TiC (Fm-3m), cell parameters taken from HfC | PBE | DOS within ~0.2 eV of E_F: 0.177 states/eV per atom | Fermi velocity averaged over the Fermi surface: 5.317 10⁵ m/s
ordered PtGe₀.₅Si₀.₅ (Pmma) | LAK | DOS within ~0.2 eV of E_F: 0.161 states/eV per atom
PbBa₃O (Pm-3m), cell parameters taken from Sr₃PbO | PBEsol | DOS within ~0.2 eV of E_F: 0.229 states/eV per atom | modulus of rigidity (Hill average): 38.79 GPa | Young's modulus (Voigt–Reuss–Hill average): 100.5 GPa | C11: 149.0 GPa | C12: 48.00 GPa | C44: 32.48 GPa
ZrTaC2 (R-3m) | revPBE | DOS within ~0.2 eV of E_F: 0.286 states/eV per atom | Fermi velocity averaged over the Fermi surface: 7.246 10⁵ m/s
ordered Hf₀.₈Zr₀.₂C (I4/mmm) | PBE | DOS within ~0.2 eV of E_F: 0.135 states/eV per atom
Ni₃RuSi₄ (R3) | WC | DOS within ~0.2 eV of E_F: 0.349 states/eV per atom
ScZrRu3Ni3 (P-4m2) | PBEsol | DOS within ~0.2 eV of E_F: 1.022 states/eV per atom
Fe₂Th (Fd-3m), ferromagnetic (001) planes stacked antiferromagnetically | PBEsol | DOS within ~0.2 eV of E_F: 1.685 states/eV per atom | highest spin magnetic moment among all atomic sites: 0.933 Bohr magnetons | energy relative to the ferromagnetically initialized state: 87.23 meV per Fe atom